Cu2Sb-type AlGeMn (P4/nmm), [100] axis strained uniaxially by +0.5%
functional: r2SCAN
DOS near EF (about ±0.2 eV): 0.331 states/eV per atom
spin polarization P close to the Fermi level: 45.76 %
highest spin magnetic moment among all atomic sites: 2.594 μB
measured: unstrained AlGeMn (Cu2Sb type, P4/nmm): ordered moment = 1.7 μB (for Mn, M(I) site)

AlCoRu (Pmm2)
functional: PET-OMat-S (machine-learned potential)
remark: not the ground state
lowest optical phonon frequency at Γ (imaginary shown as negative): 132.7 1/cm

NaO₉Rb₂Ta₃ (P-3m1)
functional: r2SCAN
formation energy per atom: -2.87 eV/atom

NbPt6Zn (P4/mmm)
functional: r2SCAN
ρ: 18.10 g cm⁻³
mean nearest-neighbour distance: 2.771 angstrom
a-axis length: 3.955 angstrom
unit-cell edge length c: 7.793 angstrom
average Nb-site bond length (12 nearest neighbors): 2.776 angstrom